| Crystal | Space group | System | Method | Remark | Result |
|---|---|---|---|---|---|
| Hf3ZrS2Se6 | - | neutral Hf vacancy (site 1 of 3) in a sheet, 36-atom cell | DFT-HSE06 | doubtful: the cell, or its vacuum, may be too small for this result | computed widest gap in the density of states around EF 1.501 eV |
| tetragonal Ba₄ZnIn₂ | I4/mmm | substitutional Ga on the Zn site, sublattice concentration 1/4 | DFT-HSE06 | - | electronic DOS in a window of about ±0.4 eV centered on the Fermi energy 0.777 states/eV per atom |